crystal  space group  system  theory  remark  result
monoclinic Hg4La3Zn2  C2/m, No. 12  -  DFT-PBEsol  -  density of states within about 0.2 eV of the Fermi level 0.742 states/eV per atom
orthorhombic Al2C2Ta  Immm, No. 71  at 1.5 gigapascals  HISS  -  density of states within about 0.2 eV of the Fermi level 0.215 states/eV per atom
tetragonal AlMn5Si2  I4/mmm, No. 139  constrained to the Mn5Ga2Al lattice  rVV10  -  density of states within about 0.2 eV of the Fermi level 0.604 states/eV per atom; spin polarisation near the Fermi level -13.97 %; largest spin moment on one atom 1.829 μB; magnetocrystalline anisotropy (positive for an easy axis) 0.150 meV/atom; magnetocrystalline anisotropy per volume (positive for an easy axis) 1.877 MJ/m³; orbital moment of the most magnetic element 0.026 μB
tetragonal Al2AuGeSr  I4mm, No. 107  at 1 gigapascals  mBEEF  -  density of states within about 0.2 eV of the Fermi level 0.249 states/eV per atom
trigonal Al2AuNi  P3m1, No. 156  -  DFT-PBEsol  -  density of states within about 0.2 eV of the Fermi level 0.401 states/eV per atom
tetragonal Fe2MnTa3  P4/mmm, No. 123  -  PBEsol+SOC  doubtful  density of states within about 0.2 eV of the Fermi level 0.646 states/eV per atom; largest spin moment on one atom 1.073 μB
orthorhombic Cu2HfPdSc2Zn3  Amm2, No. 38  (001) biaxial strain, ε = -0.75%  DFT-PBEsol  -  density of states within about 0.2 eV of the Fermi level 0.731 states/eV per atom; energy relative to the unstrained cell 0.884 meV/atom; mean in-plane stress, positive in tension -1.157 GPa
tetragonal SiZr2  I4/mcm, No. 140  uniaxially strained by +2.4% along [110], zero transverse strain  DFT (LDA)  -  density of states within about 0.2 eV of the Fermi level 0.536 states/eV per atom